Q: What does r2SCAN give for tetragonal VPd2Au2 (110) (I4/mmm) (d_slab = 3.9 Å)?
A: The average distance from each atom to its closest neighbor is 2.617 Å, the separation of the film's two opposite outermost atomic planes is 2.047 Å and the closest atom–atom distance is 2.448 Å.

Task: estimate the HSE06 result for the (010) surface of La4N2O3 (C2/m) (5.5 Å film).
Answer: average distance from each atom to its closest neighbor 2.280 Å, separation of the film's two opposite outermost atomic planes 3.624 Å and closest atom–atom distance 2.183 Å

Q: What does r2SCAN give for the (110) surface of V2MoCr (Fm-3m) (6.3 Å film)?
A: The average distance from each atom to its closest neighbor is 2.536 Å, the separation of the film's two opposite outermost atomic planes is 4.268 Å and the closest atom–atom distance is 2.518 Å.

Task: estimate the r2SCAN result for antiperovskite Cr3NAs (100) (d_slab = 10.5 Å) (remark: doubtful).
Answer: average distance from each atom to its closest neighbor 2.055 Å, separation of the film's two opposite outermost atomic planes 10.26 Å and closest atom–atom distance 1.894 Å

Q: What does r2SCAN give for tetragonal V3Al (110) (P4/mmm) (d_slab = 4.3 Å)?
A: The average distance from each atom to its closest neighbor is 2.470 Å, the separation of the film's two opposite outermost atomic planes is 3.226 Å and the closest atom–atom distance is 2.387 Å.

Q: What does r2SCAN give for the (10-10) surface of Pd2AgSn2 (P-3m1) (11.8 Å film)?
A: The average distance from each atom to its closest neighbor is 2.698 Å, the separation of the film's two opposite outermost atomic planes is 10.43 Å and the closest atom–atom distance is 2.608 Å.

Task: estimate the r2SCAN result for trigonal Al4N2PAs (11-20) (P3m1) (d_slab = 7.0 Å).
Answer: average distance from each atom to its closest neighbor 2.013 Å, separation of the film's two opposite outermost atomic planes 6.717 Å and closest atom–atom distance 1.770 Å

Q: What does r2SCAN give for orthorhombic La5P4As (001) (Immm) (d_slab = 10.6 Å)?
A: The average distance from each atom to its closest neighbor is 2.934 Å, the separation of the film's two opposite outermost atomic planes is 8.469 Å and the closest atom–atom distance is 2.891 Å.